Within r2SCAN molecular dynamics, the recoil ejection of H from the surface of initially bare Si(100), with buckled dimers (p(2×2)), then modified (added HF: 3.4 per nm²) (kick along the outward normal to the H atom, which has 1 H-Si bond to the surface and lies 0.08 Å below the highest atom, 1.18 nm² cell at 0 K) (remark: this method missed its lab check on differences between elements' cohesive energies; from the kinematics of one elastic head-on hit from behind, so not a sputtering threshold) is found to have an E_min for He ions to deliver the threshold recoil of 5.60 eV, an E_min for Ne ions to deliver the threshold recoil of 19.9 eV, an E_min for Ar ions to deliver the threshold recoil of 37.5 eV, an E_min for Kr ions to deliver the threshold recoil of 76.7 eV, an E_min for Xe ions to deliver the threshold recoil of 119 eV and a minimum incident electron energy to transfer the threshold recoil energy of 1.65 keV.